Relaxed structures from a DFT study of SiH3 adsorbed on Si-terminated Mo3Si(110) precovered with 17.7 F per nm²

They can include metastable forms and reference structures, such as a clean host or a free molecule. Learned potentials proposed many of the starting structures, and made any amorphous part.

A slab (F24H3Mo48Si25), relaxed in rev-vdW-DF2 with the first 32 atoms held:
100
Lattice="11.9807 0 0 -3.9936 11.2955 0 0 0 22.5" pbc="T T F"
Si 5.99 0 6
Si 9.984 1.412 6
Si 1.997 2.824 6
Si 5.99 4.236 6
Si -1.997 5.648 6
Si 1.997 7.06 6
Si 5.99 8.472 6
Si -1.997 9.884 6
Mo 0.499 0.706 6.865
Mo 3.494 0.706 6.865
Mo -0.499 3.53 6.865
Mo 8.486 3.53 6.865
Mo 4.493 6.354 6.865
Mo 7.488 6.354 6.865
Mo 0.499 9.178 6.865
Mo 3.494 9.178 6.865
Mo 7.987 0.706 7.729
Mo 5.99 2.118 7.729
Mo 3.994 3.53 7.729
Mo 1.997 4.942 7.729
Mo 0 6.354 7.729
Mo -1.997 7.766 7.729
Mo 7.987 9.178 7.729
Mo 5.99 10.589 7.729
Mo 1.498 2.118 8.594
Mo 10.483 2.118 8.594
Mo 6.489 4.942 8.594
Mo 9.485 4.942 8.594
Mo 2.496 7.766 8.594
Mo 5.491 7.766 8.594
Mo -1.498 10.589 8.594
Mo 1.498 10.589 8.594
Si 3.996 1.424 9.421
Si 8.004 2.819 9.419
Si 0.002 4.257 9.424
Si 3.989 5.633 9.419
Si 7.963 7.068 9.43
Si 0.002 8.461 9.408
Si 4.003 9.893 9.422
Si 7.978 11.272 9.417
Mo 9.426 0.663 10.389
Mo 6.516 0.753 10.356
Mo 5.437 3.47 10.369
Mo 2.515 3.582 10.374
Mo 1.453 6.317 10.38
Mo -1.457 6.431 10.379
Mo -2.565 9.124 10.379
Mo 6.506 9.233 10.397
Mo -0.042 2.101 11.038
Mo 7.98 4.948 10.987
Mo -0.037 10.569 11.024
Mo 1.996 0.73 11.149
Mo 3.967 7.743 11.063
Mo 10.039 3.587 11.2
Mo 5.95 6.317 11.233
Mo 2.013 9.227 11.174
Mo 7.52 2.278 11.922
Mo 4.461 1.934 11.973
Mo 0.489 4.765 11.99
Mo 3.498 5.138 11.972
Mo 8.441 7.554 11.975
Mo -0.429 7.996 11.953
Mo 4.413 10.406 11.985
Mo 7.545 10.814 11.969
Si 10.145 1.921 13.147
Si 2.143 7.542 13.09
Si -1.836 10.301 13.061
F 7.778 4.577 13.154
Si 5.83 7.718 13.318
Si 1.846 1.979 13.35
F 6.025 3.104 13.528
Si 5.994 4.831 13.532
Si 9.954 4.796 13.55
F 10.309 0.288 13.645
F 5.421 0.775 13.591
F 2.178 5.902 13.613
F 9.408 6.379 13.621
F -1.761 8.64 13.585
F 5.453 9.328 13.636
Si 1.858 10.422 13.551
F 1.398 3.566 13.655
F 8.557 1.933 13.831
F 0.551 7.599 13.822
F -3.399 10.315 13.81
F 3.422 2.262 13.9
F 4.313 4.714 13.916
F 7.42 7.934 13.901
F 3.509 10.851 13.893
F -0.445 5.211 13.956
F 10.94 2.458 14.445
F 2.866 8.086 14.439
F -0.991 10.779 14.365
F 1.249 1.368 14.7
F 5.176 7.183 14.68
F 9.444 4.379 15.003
F 6.446 5.065 15.047
Si 1.297 10.034 15.853
H 0.345 8.915 16.062
H 4.739 0.031 16.344
H 2.604 9.762 16.516

A slab (F24H3Mo48Si25), relaxed in rev-vdW-DF2 with the first 32 atoms held:
100
Lattice="11.9807 0 0 -3.9936 11.2955 0 0 0 22.5" pbc="T T F"
Si 5.99 0 6
Si 9.984 1.412 6
Si 1.997 2.824 6
Si 5.99 4.236 6
Si -1.997 5.648 6
Si 1.997 7.06 6
Si 5.99 8.472 6
Si -1.997 9.884 6
Mo 0.499 0.706 6.865
Mo 3.494 0.706 6.865
Mo -0.499 3.53 6.865
Mo 8.486 3.53 6.865
Mo 4.493 6.354 6.865
Mo 7.488 6.354 6.865
Mo 0.499 9.178 6.865
Mo 3.494 9.178 6.865
Mo 7.987 0.706 7.729
Mo 5.99 2.118 7.729
Mo 3.994 3.53 7.729
Mo 1.997 4.942 7.729
Mo 0 6.354 7.729
Mo -1.997 7.766 7.729
Mo 7.987 9.178 7.729
Mo 5.99 10.589 7.729
Mo 1.498 2.118 8.594
Mo 10.483 2.118 8.594
Mo 6.489 4.942 8.594
Mo 9.485 4.942 8.594
Mo 2.496 7.766 8.594
Mo 5.491 7.766 8.594
Mo -1.498 10.589 8.594
Mo 1.498 10.589 8.594
Si 3.998 1.419 9.427
Si 7.998 2.8 9.417
Si 0 4.229 9.447
Si 3.964 5.642 9.433
Si 7.996 7.075 9.384
Si -0.011 8.458 9.411
Si 4.012 9.893 9.417
Si 7.963 11.288 9.411
Mo 9.438 0.665 10.402
Mo 6.523 0.753 10.377
Mo 5.454 3.463 10.35
Mo 2.552 3.556 10.417
Mo 1.461 6.26 10.404
Mo -1.433 6.402 10.4
Mo -2.526 9.109 10.378
Mo 6.532 9.246 10.392
Mo 2.002 0.63 11.037
Mo 7.969 4.917 10.965
Mo 5.961 6.302 10.995
Mo 1.997 9.141 11.02
Mo 0.029 2.125 11.135
Mo 0.023 10.582 11.148
Mo 9.964 3.558 11.172
Mo 4.027 7.757 11.168
Mo 8.34 7.593 11.888
Mo 4.413 2.003 11.982
Mo 7.512 2.274 11.979
Mo 0.393 4.787 12.038
Mo -0.335 7.925 11.963
Mo 4.31 10.453 11.963
Mo 7.632 10.77 11.966
Mo 3.747 4.979 12.059
F 7.02 5.631 12.756
Si 2.348 7.329 13.066
Si -1.749 10.213 13.084
Si 10.223 1.909 13.181
Si 1.303 2.279 13.314
Si 9.646 4.943 13.331
Si 5.322 8.105 13.333
Si 1.286 10.755 13.543
F 2.954 2.251 13.606
F 9.229 6.577 13.615
F 0.733 7.043 13.647
F 6.984 8.088 13.614
F 2.998 10.966 13.621
F 10.649 0.338 13.717
F -3.33 9.983 13.738
F 8.626 1.619 13.758
F 6.569 3.136 13.776
F -1.315 8.671 13.759
F 5.104 1.133 13.869
F 1.231 3.874 13.881
F 2.821 5.897 13.879
F 5.125 9.681 13.893
F -0.823 5.199 13.964
Si 5.3 4.214 14.163
F 2.616 8.333 14.324
F -1.236 11.005 14.409
F 10.692 2.653 14.533
F 0.914 1.482 14.643
F 8.807 4.393 14.571
F 4.931 7.346 14.679
F 6.131 5.203 15.096
F 4.497 3.384 15.278
Si 1.036 10.066 15.828
H 0.28 8.795 15.957
H 2.417 9.942 16.369
H 0.325 11.192 16.495

A slab (F24H3Mo48Si25), relaxed in rev-vdW-DF2 with the first 32 atoms held:
100
Lattice="11.9807 0 0 -3.9936 11.2955 0 0 0 22.5" pbc="T T F"
Si 5.99 0 6
Si 9.984 1.412 6
Si 1.997 2.824 6
Si 5.99 4.236 6
Si -1.997 5.648 6
Si 1.997 7.06 6
Si 5.99 8.472 6
Si -1.997 9.884 6
Mo 0.499 0.706 6.865
Mo 3.494 0.706 6.865
Mo -0.499 3.53 6.865
Mo 8.486 3.53 6.865
Mo 4.493 6.354 6.865
Mo 7.488 6.354 6.865
Mo 0.499 9.178 6.865
Mo 3.494 9.178 6.865
Mo 7.987 0.706 7.729
Mo 5.99 2.118 7.729
Mo 3.994 3.53 7.729
Mo 1.997 4.942 7.729
Mo 0 6.354 7.729
Mo -1.997 7.766 7.729
Mo 7.987 9.178 7.729
Mo 5.99 10.589 7.729
Mo 1.498 2.118 8.594
Mo 10.483 2.118 8.594
Mo 6.489 4.942 8.594
Mo 9.485 4.942 8.594
Mo 2.496 7.766 8.594
Mo 5.491 7.766 8.594
Mo -1.498 10.589 8.594
Mo 1.498 10.589 8.594
Si 4.004 1.421 9.401
Si 8.019 2.82 9.43
Si -0.006 4.263 9.417
Si 3.986 5.626 9.405
Si -0.005 8.478 9.425
Si 3.999 9.907 9.412
Si -3.987 11.281 9.441
Si 7.993 7.087 9.46
Mo 9.476 0.655 10.386
Mo 6.569 0.765 10.374
Mo 5.458 3.456 10.373
Mo 2.541 3.572 10.36
Mo 1.48 6.313 10.361
Mo -1.44 6.442 10.366
Mo -2.536 9.148 10.426
Mo 6.527 9.205 10.367
Mo 7.995 4.934 10.999
Mo 4.038 7.756 11.03
Mo 0.062 10.619 11.028
Mo 1.999 0.722 11.147
Mo 0.031 2.15 11.052
Mo 2.026 9.163 11.144
Mo 5.934 6.269 11.158
Mo 10.034 3.586 11.266
Mo 4.435 1.891 11.95
Mo 7.563 2.328 11.973
Mo 0.525 4.746 11.958
Mo 3.502 5.106 11.971
Mo -0.416 7.937 11.973
Mo 4.463 10.379 11.957
Mo 7.535 10.7 12.003
Mo 8.253 7.674 12.109
Si 5.961 8.161 12.963
Si 1.877 2.34 13.125
F 8.266 5.566 13.13
Si 1.834 10.868 13.099
Si -1.71 10.791 13.339
Si 10.15 2.219 13.374
Si 2.247 7.914 13.358
F 1.887 4.023 13.547
Si 5.994 5.072 13.508
Si 10.054 5.106 13.497
F -1.803 6.83 13.485
F 10.665 0.652 13.64
F 5.741 1.246 13.59
F 6.672 3.529 13.587
F -1.195 9.222 13.595
F 5.692 9.767 13.637
F 2.716 6.33 13.656
F 3.459 2.314 13.819
F 3.429 10.906 13.769
F 8.57 1.9 13.901
F 4.437 4.587 13.899
F -0.253 5.113 13.923
F 0.686 7.6 13.9
F -3.299 10.541 13.877
F 5.239 7.515 14.281
F 1.078 1.919 14.448
F 1.124 10.337 14.437
F 2.839 0.055 14.726
F 2.897 8.511 14.686
F 10.724 2.764 14.762
Si 8.042 8.174 14.947
F 9.542 4.915 15
F 6.417 5.421 15.002
H -2.57 8.638 15.274
H 7.898 6.835 15.544
H 7.067 9.122 15.546

A slab (F24Mo48Si24), relaxed in rev-vdW-DF2 with the first 32 atoms held:
96
Lattice="11.9807 0 0 -3.9936 11.2955 0 0 0 22.5" pbc="T T F"
Si 5.99 0 6
Si 9.984 1.412 6
Si 1.997 2.824 6
Si 5.99 4.236 6
Si -1.997 5.648 6
Si 1.997 7.06 6
Si 5.99 8.472 6
Si -1.997 9.884 6
Mo 0.499 0.706 6.865
Mo 3.494 0.706 6.865
Mo -0.499 3.53 6.865
Mo 8.486 3.53 6.865
Mo 4.493 6.354 6.865
Mo 7.488 6.354 6.865
Mo 0.499 9.178 6.865
Mo 3.494 9.178 6.865
Mo 7.987 0.706 7.729
Mo 5.99 2.118 7.729
Mo 3.994 3.53 7.729
Mo 1.997 4.942 7.729
Mo 0 6.354 7.729
Mo -1.997 7.766 7.729
Mo 7.987 9.178 7.729
Mo 5.99 10.589 7.729
Mo 1.498 2.118 8.594
Mo 10.483 2.118 8.594
Mo 6.489 4.942 8.594
Mo 9.485 4.942 8.594
Mo 2.496 7.766 8.594
Mo 5.491 7.766 8.594
Mo -1.498 10.589 8.594
Mo 1.498 10.589 8.594
Si 4.003 1.411 9.433
Si 8.009 2.816 9.425
Si 0.01 4.251 9.419
Si 3.988 5.625 9.421
Si 7.959 7.063 9.437
Si -0.01 8.457 9.397
Si 3.991 9.916 9.417
Si 7.981 11.278 9.421
Mo 9.451 0.661 10.393
Mo 6.534 0.763 10.393
Mo 5.429 3.458 10.388
Mo 2.52 3.571 10.393
Mo 1.461 6.304 10.373
Mo -1.46 6.43 10.371
Mo -2.556 9.124 10.36
Mo 6.529 9.225 10.385
Mo 7.981 4.957 10.99
Mo 4.015 7.773 11.022
Mo -0.031 10.56 11.042
Mo -0.02 2.113 11.061
Mo 1.997 9.123 11.135
Mo 1.99 0.707 11.158
Mo 10.043 3.604 11.202
Mo 5.925 6.306 11.243
Mo 7.584 2.333 11.935
Mo -0.464 8.006 11.946
Mo 4.407 1.95 12.011
Mo 0.49 4.775 11.983
Mo 3.464 5.17 11.979
Mo 8.438 7.579 11.983
Mo 4.468 10.343 11.979
Mo 7.54 10.803 11.975
Si 2.02 11.095 12.712
F 7.706 4.495 13.146
Si 10.162 1.943 13.152
Si -1.849 10.379 13.159
Si 1.77 2.11 13.297
Si 5.776 7.741 13.314
Si 2.019 7.941 13.339
Si 5.922 4.806 13.522
Si 9.962 4.827 13.537
F -1.896 8.655 13.499
F 5.922 3.079 13.578
F 2.335 6.31 13.639
F 9.331 6.376 13.622
F 10.319 0.319 13.652
F 1.436 3.729 13.7
F 5.457 9.375 13.663
F 8.572 1.953 13.839
F -3.438 10.373 13.847
F 3.374 10.933 13.78
F 5.202 0.601 13.906
F 3.363 2.34 13.86
F 4.238 4.738 13.931
F -0.452 5.32 13.927
F 0.43 7.79 13.94
F 7.343 7.91 13.931
F 10.944 2.505 14.447
F -1.02 10.69 14.493
F 1.225 1.453 14.647
F 4.975 7.238 14.609
F 2.656 8.574 14.659
F 9.455 4.401 14.987
F 6.387 5.139 15.014
